Calculated properties

Task: estimate the DFT (PBE) result for rhombohedral Tl3BiSe3 (space group R3m).
Answer: volume 33.0 Å³/atom

Q: What does DFT-LDA give for orthorhombic Sc7BN8 (space group Cmmm)?
A: The volume is 10.4 Å³/atom.

Task: estimate the DFT (PBE) result for tetragonal Ba3HfZr2O9 (space group P4/mmm).
Answer: volume 15.0 Å³/atom

Task: estimate the DFT (PBEsol) result for tetragonal Hf4CP4 (space group I4/mmm) (-3.6% biaxial strain in the (001) plane).
Answer: volume 22.6 Å³/atom

Q: What does DFT-LDA give for monoclinic TaVF (space group Cm) (+2% biaxial strain in the (001) plane)?
A: The volume is 13.2 Å³/atom.

Task: estimate the DFT (PBEsol) result for monoclinic InGaAl4N6 (space group Cm).
Answer: volume 11.4 Å³/atom

Task: estimate the DFT (PBEsol) result for rhombohedral Ti4C3N (space group R-3m).
Answer: volume 9.8 Å³/atom

Task: estimate the DFT (PBEsol) result for orthorhombic CsSnI2Br (space group Imma) (C2/m order).
Answer: volume 43.4 Å³/atom

Task: estimate the PET-MAD-S 1.6 (machine-learned potential) result for monoclinic ZrNbMo2 (space group P2/m).
Answer: volume 17.7 Å³/atom

Task: estimate the DFT (PBE) result for WMoO6 (space group P4mm) (+1.5% biaxial strain in the (001) plane).
Answer: volume 14.6 Å³/atom

Task: estimate the SevenNet-0 (machine-learned potential) result for tetragonal PbTi2SnO6 (space group P4/mmm).
Answer: volume 12.4 Å³/atom

Q: What does PET-MAD-S 1.6 (machine-learned potential) give for cubic Lu2AgTl (space group Fm-3m) (at 4.5 GPa)?
A: The volume is 22.3 Å³/atom.

Q: What does PET-OMat-S (machine-learned potential) give for tetragonal Ba2FeTaO6 (space group P4/mmm)?
A: The volume is 13.9 Å³/atom.

Task: estimate the EAM (force field) result for orthorhombic TiMo (space group Pmm2).
Answer: volume 16.5 Å³/atom

Q: What does DFT (PBEsol) give for trigonal HfW2CN2 (space group P3m1) (at 2 GPa)?
A: The volume is 12.7 Å³/atom.

Task: estimate the DFT (r2SCAN) result for TiSiO4 (space group P2) (+2.25% uniaxial strain along [010]).
Answer: volume 15.7 Å³/atom